First-principles data

Compound, Space group, Case, Method, Remark, Isotropic hyperfine parameter a for ²⁷Al [MHz], Axial part b of the aluminum-27 hyperfine interaction (A∥ = A_iso + 2b) [MHz]
wurtzite AlN, P63mc, "C on N's site next to Zr on Al's site, charge -1, spin 1/2, about Cs symmetry, nucleus: Al with 4 N at 1.86 to 1.91 Å, 3.01 Å from the atom with the most spin", DD-PBE0 on HSE06 geometries, the isotropic part lacks core polarization, 28.3, -0.41